| formula | case | theory | shortest B–Cl bond length [angstrom] | longest B-Cl bond distance [angstrom] | bond length between adsorbate B and surface N [angstrom] | height h above the top non-H atom of the adsorbate-free slab [angstrom] |
|---|---|---|---|---|---|---|
| β-Si3N4(10-10) termination carrying 4.5 NH2 + 4.5 NH per nm² | B atom (bonded to 3 Cl, and to N of the surface) of intact adsorbed BCl3, coverage 0.76 per nm² | r2SCAN+rVV10 | 1.85 | 1.87 | 1.58 | 1.1 |